DFT results

At the PBE+D3(BJ) level, Hf3ZrS6Se2 (Cm, no. 8) ((100)-plane biaxial strain: +1.2%) shows a volume of 22.7 Å³ per atom.
At the SevenNet-0 (machine-learned potential) level, In2GeSiO7 (Cm) (+1.6% biaxial strain in the (100) plane) shows a volume of 13.1 Å³ per atom.